{"formula": "Zr3Ge3Ta2C2", "sg": "Fmmm", "xc": "PET-MAD-S 1.6 (machine-learned potential)", "remark": "doubtful: the cell and its end members may not have kept one structure", "mixing energy relative to Zr3TaC and Ge3TaC in the Pm-3m structure [meV per atom]": -200.5}
{"formula": "V2NP", "sg": "P63/mmc", "xc": "r2SCAN", "DOS near EF (about ±0.2 eV) [states/eV per atom]": 0.660}
{"formula": "Na2MgGeSe4", "sg": "I-4", "case": "P = 1 GPa", "xc": "PBEsol", "remark": "doubtful: it relaxed to a cell whose proportions differ from the given one's by over 8%", "atomic volume [A^3/atom]": 25.3}
{"formula": "TaNb5As2P4", "sg": "Imm2", "case": "ε_biax = -1% in the (001) plane", "xc": "r2SCAN", "strain energy per atom [meV per atom]": 3.943, "direction-averaged in-plane stress σip (positive for tension) [GPa]": -3.841}